Simulation summary

MACE-MPA-0 (machine-learned potential) gives ZnPb4S4Te (I4/m) an E_form of -0.4 eV per atom.
SOGGA predicts that HfFeIr2Co2Al2 (P-4m2) (remark: doubtful: it includes the strain energy of another functional's geometry) has an E_form of -0.6 eV per atom.
DFT-PBEsol gives the barium niobium tin oxide Ba2NbSnO6 (P4/mmm) an E_form of -2.6 eV per atom.
DFT-HSE06 gives the zirconium chromium aluminum carbide Zr3CrAl2C2 (P3m1) (remark: doubtful) an E_form of -0.5 eV per atom.
PET-MAD-S 1.6 (machine-learned potential) predicts that Bi3AsS3 (P21/m) has an E_form of -0.3 eV per atom.
r2SCAN+SOC predicts that the potassium rubidium copper bromide KRb5Cu2Br4 (C2/m) has an E_form of -1.2 eV per atom.
DFT-PBEsol gives the magnesium indium tin arsenide MgInSnAs (P4mm) an E_form of -0.1 eV per atom.
MS1 predicts that the lithium potassium lead chloride LiKPb2Cl6 (R3) (remark: doubtful: it includes the strain energy of another functional's geometry) has an E_form of -1.5 eV per atom.
DFT-r2SCAN predicts that the titanium cobalt iridium phosphide Ti4Co3IrP4 (P-43m) has an E_form of -1.0 eV per atom.
DFT (LDA) predicts that Sn3S2Se4 (P-3m1) (P-3m1 order with 17% unlike pairs) (remark: doubtful: it includes the strain energy of another functional's geometry) has an E_form of -0.4 eV per atom.
DFT-r2SCAN predicts that the ruthenium platinum palladium silicide RuPt2PdSi4 (Pm) has an E_form of -0.7 eV per atom.
r2SCAN+rVV10 predicts that Y2CoPt3Si4 (P-4m2) has an E_form of -1.1 eV per atom.
rev-vdW-DF2 gives ZrBr2Cl (Amm2) an E_form of -1.7 eV per atom.
r2SCAN+rVV10 predicts that Ni3As2O8 (P-1) (remark: doubtful: it includes the strain energy of another functional's geometry) has an E_form of -1.3 eV per atom. When Ni3As2O8 (phase not stated) is measured, the formation enthalpy is -1849.3 kJ/mol (298.15 K).
MACE-MPA-0 (machine-learned potential) gives the uranium cobalt antimonide UCoSb (F-43m) an E_form of -0.4 eV per atom.
DFT-PBEsol predicts that the platinum silver sulfide Pt2AgS4 (P2/m) has an E_form of -0.4 eV per atom.
DFT-HSE06 gives CaSn2Se3 (Immm) (remark: doubtful: it includes the strain energy of another functional's geometry) an E_form of -1.0 eV per atom.
SevenNet-0 (machine-learned potential) gives the rubidium lithium mercury selenide RbLiHgSe2 (I-4m2) an E_form of -0.9 eV per atom.
DFT-HSE06 predicts that Zn4BeSe2Te3 (R3m) has an E_form of -0.7 eV per atom.
DFT (LDA) predicts that Mg2AgBr5 (Cmcm) has an E_form of -1.3 eV per atom.
r2SCAN+rVV10 gives the palladium indium tin antimonide Pd4InSn2Sb (I4/mmm) an E_form of -0.2 eV per atom.
WC predicts that intermetallic MnAu2In (Pmmm) (remark: doubtful: it includes the strain energy of another functional's geometry) has an E_form of 0.0 eV per atom.
AM05 predicts that the titanium niobium aluminum nitride Ti3NbAl2N2 (P3m1) (remark: doubtful: it includes the strain energy of another functional's geometry) has an E_form of -1.3 eV per atom.
MS-B86bl gives the hafnium titanium molybdenum telluride HfTi3MoTe10 (P3m1) (remark: doubtful: it includes the strain energy of another functional's geometry) an E_form of -0.6 eV per atom.